formula & system & method & remark & result \\
\hline
gaseous MoF2⁻ & sextet, anion of: molybdenum difluoride & ωB97X-D3(BJ) & a ground state's spin is unsure & central atom–ligand distance d(Mo–F) 2.052 Å; F–Mo–F valence angle 180 deg \\
Si(110) with a single hydrogen atom chemisorbed on each first-layer silicon atom & etch step (*Si)SiF3 + H2O(g) → *SiH + SiF3(OH)(g) (H2O breaking the last Si-Si back bond; once the site has reacted with 2 HF), simulation box with 1.25 nm² in-plane area & HSE06-D3(BJ)//r²SCAN+rVV10 & its k-points omit Γ, so the gap may be too wide & calculated thin-slab energy gap before the reaction step, taking surface states into account 2.50 eV; vacuum-referenced highest occupied eigenvalue of the slab prior to the step -5.80 eV; E$_{LUMO}$ − E$_{vac}$ of the slab before reaction -3.30 eV \\
h-GaN (layers fixed flat) with 50% Sc on the cation sublattice in fully substituted c-axis columns & Ga$_{24}$Sc$_{24}$N$_{48}$ supercell, zero stress & HSE06 on r²SCAN+rVV10 geometries & not checked against measurements & energy difference from the wurtzite phase, E − E$_{wurtzite}$ 93.9 meV per formula unit \\
wurtzite AlN & interstitial lithium atom ($\mathrm{Li_{i}}$), q = +1, without phonon-carrier scattering, orientational average & r²SCAN + T-matrix and Boltzmann transport & this method missed its lab check on dopants that give free carriers; the defect's scattering is probably a little low & lattice thermal conductivity (LTC) with 1 × 10^17 defects/cm^3 at T = 300 K 344 W m⁻¹ K⁻¹; lattice thermal conductivity at 300 K for a defect concentration of 1 × 10¹⁸ cm⁻³ 342 W m⁻¹ K⁻¹; lattice thermal conductivity at 300 K for a defect concentration of 1 × 10¹⁹ cm⁻³ 325 W m⁻¹ K⁻¹; phonon thermal conductivity at 300 K and a defect density of 1 × 10²⁰ cm⁻³ 243 W m⁻¹ K⁻¹; phononic thermal conductivity at 300 K with 1 × 10²¹ defects per cubic centimetre 121 W m⁻¹ K⁻¹ \\
gas-phase electron-impact dissociative ionization e + CH$_2$FBr → CH$_2$F⁺ + Br + 2e & - & CCSD(T)//ωB97X-D3(BJ) & - & thermochemical threshold E$_{th}$(0 K) 11.89 eV \\
P21/c HfO$_2$ & epitaxial constraint: polar phase (111), biaxial strain +3%, orientation chosen by lowest energy for this phase & r²SCAN+rVV10 & not checked against measurements & relative energy with respect to the ferroelectric Pca2_1 film -53.2 meV per formula unit \\
gas-phase reaction Hf(CH3O)(MeCp)2(CH3) + SiH3NHSiH3 → Hf(N(SiH3)2)(CH3O)(MeCp)(CH3) + MeCpH & second reactant: a molecular model of an imide bridge; surface modeled: silicon nitride; MeCpH: 1-methylcyclopentadiene & ωB97X-D3(BJ) & - & reacting Hf-C bond length in reactant 1 2.50 Å; first-reactant Mayer bond order for the Hf–C bond that undergoes reaction 1.63; Hirshfeld charge of Hf in the first reactant 0.56 e; length of the reacting H–N bond in the second reactant 1.01 Å; H–N Mayer bond order in the second reactant (reacting bond) 0.91 \\
beta-Si$_3$N$_4$ & interstitial titanium atom ($\mathrm{Ti_{i}}$), net magnetization 2 μB (q = 0), 1 μB (q = -1), metastable geometry for q = -1 & HISS + one-dimensional multiphonon theory with HSE06 coupling & one charge is never the lowest (negative U); such values missed their lab check badly, and real capture can be far faster & direct NMP electron capture cross section, 300 K, charge state 0 1.7e-17 cm² \\